At the PBEsol level, ZrVB4 (P6/mmm) shows a density of states within about 0.4 eV of the Fermi level of 0.332 states/eV per atom.

According to LDA, HfZrTaTe6 (Cm) has a density of states within about 0.4 eV of the Fermi level of 0.480 states/eV per atom.

According to PBEsol, MgAuZn2 (I4/mmm) has a calculated band gap of 0.00 eV.

At the r²SCAN level, neutral Al on the Ti site in Ti2MoAl (P4/mmm) (32 atoms per supercell) shows a mean outward shift of the defect site's first shell of neighbours of -0.003 Å and a largest shift of a host atom of 0.038 Å.